Formula	Symmetry	Method	Result
ZrCo2Cu	P4/mmm	r2SCAN	ρλ along the worst axis 22.1 ×10⁻¹⁶ Ω m²; spin polarization of the current -26 %
NdNi2B2C	I4/mmm	r2SCAN	ρλ along the worst axis 19.9 ×10⁻¹⁶ Ω m²